Ag₂Cu [P4/mmm], neutral point defect Heᵢ, 24-atom cell by DFT (r2SCAN) → electronic density of states near the Fermi level (within about 0.4 eV) 0.245 states/eV per atom
La₅Ge₂Te [Fmmm], neutral point defect Va(Ge) (site 1 of 2), 32-atom cell by TM → electronic density of states near the Fermi level (within about 0.4 eV) 1.201 states/eV per atom
Cu3Al [Pm-3n], Pb substituting for Al, 1 in 8 by DFT (r2SCAN) → electronic density of states near the Fermi level (within about 0.4 eV) 0.246 states/eV per atom
Hf₅ZrSi₃ [Amm2] by TM → electronic density of states near the Fermi level (within about 0.4 eV) 0.553 states/eV per atom, alloy formation enthalpy from the P6̄2m parent compounds Hf₂Si and Zr₂Si -12.87 meV/atom
Pd₈Au [I4/mmm] by BEEF-vdW → electronic density of states near the Fermi level (within about 0.4 eV) 1.712 states/eV per atom
rutile-type iridium oxide by BLYP → electronic density of states near the Fermi level (within about 0.4 eV) 0.477 states/eV per atom
TiPdNiAl [F4̄3m], neutral point defect Va(Ti), 32-atom cell by HISS → electronic density of states near the Fermi level (within about 0.4 eV) 0.404 states/eV per atom
Nb₃S₄ [P6₃/m], point defect Br(S) (6-fold site), 6.25% Br by r2SCAN+rVV10+SOC → electronic density of states near the Fermi level (within about 0.4 eV) 0.385 states/eV per atom
Sr₆Y₃CdAg₅ [C2/m], far pair by DFT (PBEsol) → electronic density of states near the Fermi level (within about 0.4 eV) 0.941 states/eV per atom, pair binding energy (negative = bound) -0.015 eV
B2 PdCu, point defect Zr(Cu), 1 in 16 by DFT (PBEsol) (remark: doubtful: the average over energy may be far from the value at the Fermi level itself, and can even change the other way) → electronic density of states near the Fermi level (within about 0.4 eV) 0.519 states/eV per atom
Ta4CuGa [I422], neutral Cu vacancy, 24-atom cell by DFT (r2SCAN) → electronic density of states near the Fermi level (within about 0.4 eV) 0.736 states/eV per atom
MgTiZn [P4/nmm], point defect Cu(Mg), 1 in 8 by DFT (r2SCAN) → electronic density of states near the Fermi level (within about 0.4 eV) 0.620 states/eV per atom
Ti₂V₂Cr [Fmmm] by r2SCAN+rVV10 → electronic density of states near the Fermi level (within about 0.4 eV) 1.443 states/eV per atom
Zr₂NbSb [P4/mmm] by DFT (PBEsol) → electronic density of states near the Fermi level (within about 0.4 eV) 0.672 states/eV per atom, polycrystalline shear modulus in the Voigt-Reuss-Hill approximation 64.73 GPa, polycrystalline Young's modulus (Hill) 166.6 GPa, elastic tensor component C11 201.6 GPa, elastic tensor component C12 111.7 GPa, elastic tensor component C13 79.77 GPa
Ti₅Se₄ [I4/m], point defect La(Ti) (7-fold site), 20% La by DFT (r2SCAN) → electronic density of states near the Fermi level (within about 0.4 eV) 0.883 states/eV per atom
Ta₂W₆NbMo [Amm2] by hybrid DFT (HSE06) → electronic density of states near the Fermi level (within about 0.4 eV) 0.393 states/eV per atom, alloy formation enthalpy from the Fmm2 parent compounds TaW₃Mo and TaW₃Nb -19.71 meV/atom
CaRh4P3 [P4/mmm] by HISS → electronic density of states near the Fermi level (within about 0.4 eV) 0.240 states/eV per atom
Sc3GeN [Cmcm], Hf substituting for Sc (14-fold site), 1 in 18 by hybrid DFT (HSE06) → electronic density of states near the Fermi level (within about 0.4 eV) 0.429 states/eV per atom
TaS2 [R-3m], Sn substituting for Ta, 1 in 8 by r2SCAN+rVV10 → electronic density of states near the Fermi level (within about 0.4 eV) 0.455 states/eV per atom
Pd₁₂CuIn₃ [P4/mmm], point defect Cd(Pd) (site 1 of 5), 1 in 24 by vdW-DF3-opt1 → electronic density of states near the Fermi level (within about 0.4 eV) 0.734 states/eV per atom
WMo₂C₃ [P6̄2m] by SCAN+rVV10 → electronic density of states near the Fermi level (within about 0.4 eV) 0.195 states/eV per atom
CaLaPt₄Sn₂ [P6̄m2] by HISS → electronic density of states near the Fermi level (within about 0.4 eV) 0.390 states/eV per atom
In₃Se₄, freestanding sheet by BLYP → electronic density of states near the Fermi level (within about 0.4 eV) 0.230 states/eV per atom
Co₄NiCu₃ [R3̄m], point defect Fe(Co) (next to 6 Co and 6 Cu), 1 in 16 by DFT (PBEsol) → electronic density of states near the Fermi level (within about 0.4 eV) 1.061 states/eV per atom, degree of spin polarisation around E_F -63.74 %, cell spin magnetic moment 27.89 Bohr magnetons, maximum site-projected spin moment 2.605 Bohr magnetons
ZrNi₄In [F4̄3m], point defect Sn(In), 12.5% Sn by DFT (LDA) → electronic density of states near the Fermi level (within about 0.4 eV) 0.858 states/eV per atom
C15 NbCr₂, point defect Ir(Cr), 1 in 16 by DFT (r2SCAN) → electronic density of states near the Fermi level (within about 0.4 eV) 1.115 states/eV per atom
Ca₃Ir₂Si₄ [C2/m], point defect Ta(Ca) (8-fold site), 1 in 9 by SG4 → electronic density of states near the Fermi level (within about 0.4 eV) 0.432 states/eV per atom
Sr₅Pb₃F [Fmmm], neutral point defect Fᵢ, 36-atom cell by hybrid DFT (HSE06) → electronic density of states near the Fermi level (within about 0.4 eV) 0.508 states/eV per atom
Zr₈In₂C₃N₃ [P3̄m1] by DFT (LDA) → electronic density of states near the Fermi level (within about 0.4 eV) 0.276 states/eV per atom
ZrIr₂ [I4₁/amd] by HISS → electronic density of states near the Fermi level (within about 0.4 eV) 0.409 states/eV per atom
LaSnO [P4/nmm], point defect N(O), 1 in 8 by DFT (r2SCAN) (remark: doubtful) → electronic density of states near the Fermi level (within about 0.4 eV) 0.292 states/eV per atom
ScAuCuGa [F-43m], Ag substituting for Cu, 1 in 8 by DFT (r2SCAN) → electronic density of states near the Fermi level (within about 0.4 eV) 0.337 states/eV per atom